Simulation summary

1. Ba2ScSbO6 [Fm-3m]: r²SCAN vibrational contribution to the free energy at 50 K 58 meV per atom, vibrational contribution to the free energy at 100 K 56 meV per atom, vibrational contribution to the free energy at 200 K 45 meV per atom, vibrational contribution to the free energy at 298 K 26 meV per atom, vibrational contribution to the free energy at 600 K -69 meV per atom, vibrational contribution to the free energy at 1000 K -253 meV per atom
2. LaInTe2 [Amm2]: r²SCAN+rVV10 vibrational contribution to the free energy at 50 K 16 meV per atom, vibrational contribution to the free energy at 100 K 9 meV per atom, vibrational contribution to the free energy at 200 K -22 meV per atom, vibrational contribution to the free energy at 298 K -64 meV per atom, vibrational contribution to the free energy at 600 K -239 meV per atom, vibrational contribution to the free energy at 1000 K -531 meV per atom
3. ScSbSe3 [R3m]: r²SCAN+rVV10 vibrational contribution to the free energy at 50 K 25 meV per atom, vibrational contribution to the free energy at 100 K 20 meV per atom, vibrational contribution to the free energy at 200 K -3 meV per atom, vibrational contribution to the free energy at 298 K -38 meV per atom, vibrational contribution to the free energy at 600 K -187 meV per atom, vibrational contribution to the free energy at 1000 K -445 meV per atom
4. β-tellurium(I) iodide [C2/m]: r²SCAN+rVV10 vibrational contribution to the free energy at 50 K 13 meV per atom, vibrational contribution to the free energy at 100 K 3 meV per atom, vibrational contribution to the free energy at 200 K -33 meV per atom, vibrational contribution to the free energy at 298 K -81 meV per atom, vibrational contribution to the free energy at 600 K -273 meV per atom, vibrational contribution to the free energy at 1000 K -587 meV per atom